The Ca_Al–Sc_Al center in wurtzite AlN (charge 0, spin 1/2, about C1 symmetry, nucleus: Al with 4 N at 1.85 to 1.93 Å, 1.93 Å from the atom with the most spin) was studied in HSE06 hybrid DFT (remark: the isotropic part lacks core polarization), where its isotropic hyperfine parameter a for ²⁷Al equals -20.9 MHz and its ²⁷Al anisotropic hyperfine constant b (A∥ = a + 2b) equals 0.93 MHz. Within DFT (PBEsol), polar orthorhombic Hf0.5Zr0.5O2 (space group Pca2_1) with 3.12% of the cations replaced by Sc and 1.56% of the anions replaced by H (stress-free, one quasi-random Zr16Hf15ScO63H cell, single domain, axis 1 the long one and 3 along the polarization as counted from fluorite) (remark: not checked against measurements) is found to have an elastic stiffness C44 of 84 GPa, an elastic stiffness C55 of 87 GPa and an elastic stiffness C66 of 124 GPa. V_N defect in the interface region of Si3N4 on GaN(1-100) (2.5 Å into the amorphous Si3N4 from interface 2, at a site bonded to 3 Si) was studied in HISS (remark: one site in one model; not converged with the cell's size; the same calculation in HSE06 missed its lab check), where its disproportionation energy U_eff for 2 D^q → D^(q+1) + D^(q−1), q = +2 equals -0.95 eV. a supported Ni_5 cluster on 1L PtSe2 (1T polytype) was studied in r2SCAN+rVV10 (remark: this method missed its lab check; reactions weren't searched for, so a lower one may exist), where its energy of the surface-bond-breaking configuration relative to the lowest-energy intact configuration equals -5.32 eV. Within DFT (PBEsol), the band of the rock of CH3 bonded to C (mixed with the twist of CH2 bonded to C and S; rock of CH2 bonded to C and S; one mode per cell) at the reacting site after the step OH* + EtSH → SEt* + H2O on hydroxylated m-HfO2(-111) (2.3 terminal OH and 2.3 μ-OH per nm²) (1.3 nm² cell) (remark: not checked against measurements; the product may have lower forms; rough, from few k-points) is found to have a sum of the two in-plane components of the infrared intensity per cell of 0.4 km/mol. Within optB88-vdW//rev-vdW-DF2, CH3NHCH2(a) → CH3NHCH(a) + H(a) on CoSi2(110)-Co/Si (remark: the same calculation in rev-vdW-DF2 missed its lab check; the barrier may be too low, as DFT didn't follow the whole path) is found to have an E_TS − E_IS, with the adsorbed reactant as initial state of 1.27 eV. AlN, layered hexagonal, buckling suppressed by constraint, cation-site dopants Be (8.33%) and Ti (8.33%) (stress-free, one quasi-random Al40Be4Ti4N48 cell) was studied in DFT-LDA (remark: not checked against measurements), where its ΔE relative to wurtzite equals 122.6 meV per formula unit. Within r2SCAN meta-GGA, the Ga_Ge–S_Ge center in diamond-cubic Ge (at the measured lattice, charge +1, atom: Ga with 3 Ge at 2.42 Å and 1 S at 2.60 Å, part of the defect) is found to have a ground-state Bader charge of Ga of 0.47 e. Within RPBE, Cu substitution for Si at the (103)[010] symmetric tilt GB in C11b-type MoSi2 (one solute atom per 0.99 nm²) (remark: not checked against measurements) is found to have a minimum segregation energy over all sites, relative to a substitutional site in bulk MoSi2 (negative if bound) of -0.99 eV. Within LAK on r2SCAN geometries, anatase TiO2 (I41/amd) with Sb on 3.12% of the Ti sites (9.1×10²⁰ cm⁻³) (periodic array of neutral dopants, at the undoped r2SCAN lattice, no spin-orbit coupling) (remark: not checked against measurements) is found to have a Fermi energy above the conduction band edge for jellium doping of the pure host to the same electron density of 0.308 eV. Within PBE0-D3(BJ) on r2SCAN+rVV10 geometries, the reaction Si-O + HBr → Si-Br + H-O of one molecule with one Si-O bond in a-SiO2 (normal density, bond-switching model) (at one 1.63 Å bond picked for a low product, with the attacked Si bonded to 4 O, and the leaving O to 2 Si at an angle of 133° to the bond) (remark: the same calculation in r2SCAN+rVV10 missed its lab check on reaction energies; the glass is a bond-switching model) is found to have an energy of reaction from the separated gas molecule and glass, negative when energetically favored of -0.20 eV. Within RPBE//rev-vdW-DF2, the reaction cod* → cyclo[CH2CH2CHCHCH2CHCHCH]* + H* on Pt(111) (cod: 1,5-cyclooctadiene) (remark: not checked against measurements) is found to have a reaction energy with each species adsorbed separately of -0.11 eV. the reaction SiH3N(CH3)2* → SiH2N(CH3)2* + H* on Ni/Si-terminated NiSi(111) precovered with 1.9 (Cp) per nm² (1.54 nm² cell) was studied in r2SCAN+rVV10//rev-vdW-DF2 (remark: the same calculation in rev-vdW-DF2 missed its lab check on clean surfaces' barriers; the saddle has no imaginary mode on a rigid slab; the saddle is mainly another motion than the bond's breaking; the clean surface's cell may differ in width; the clean surface's value is doubtful), where its ΔE_TS relative to the clean surface (gas-phase reference for both) equals 0.56 eV. Within r2SCAN meta-GGA, a Ga atom (bonded to 5 O; 3.23 Å from the defect) at an O vacancy holding one H (charge +1; as H on metal; the missing O was bonded to 1 In, 1 Ga and 1 Zn; nearest metals Ga at 2.1 Å, Zn at 2.1 Å, In at 2.7 Å, Ga at 2.7 Å and Zn at 3.1 Å) in amorphous oxide with a metal composition of In:Ga:Zn = 1:4:1 (remark: such values missed their lab check; a learned potential made the glass) is found to have a ⁷¹Ga quadrupolar coupling constant C_Q of 20.4 MHz and a η_Q of 0.46. Within harmonic transition-state theory on rev-vdW-DF2, the Langmuir–Hinshelwood step MoO2Cl2* + Al* → MoO2Cl* + AlCl* on the (110) surface of Mo precovered with 14.3 Al per nm² (1.12 nm² cell) (remark: this method missed its lab check on clean surfaces' barriers; it may split as it lands; the barrier may be too low, as DFT didn't follow the whole path; may be too fast, as any rise to the separated fragments isn't counted) is found to have a log10 of the forward rate constant in s⁻¹ at 200 °C, per site at unit coverages of 7.2, a log10 of the forward rate constant in s⁻¹ at 300 °C, per site at unit coverages of 8.2 and a log10 of the forward rate constant in s⁻¹ at 400 °C, per site at unit coverages of 8.9. Within r2SCAN meta-GGA, an O atom (bonded to 4 Zn; 2.96 Å from the defect) at an O vacancy holding two H (charge 0; as two H on metals; the missing O was bonded to 2 In and 2 Zn; nearest metals Zn at 1.9 Å, In at 2.2 Å, In at 2.5 Å, Zn at 2.7 Å and Zn at 3.6 Å) in amorphous indium zinc oxide with an atomic In:Zn ratio of 1:5 (remark: such values missed their lab check; a learned potential made the glass; the sign means little, as η is near 1) is found to have a ¹⁷O NMR quadrupolar coupling parameter C_Q of 1.15 MHz and a η_Q of 0.90.